Compound & Space group & Functional & Bulk modulus B [GPa] \\
\hline
Pd2AuO4 & I41/a & r2SCAN & 150 \\
WRuPt₄ & C2/m, no. 12 & r2SCAN & 297 \\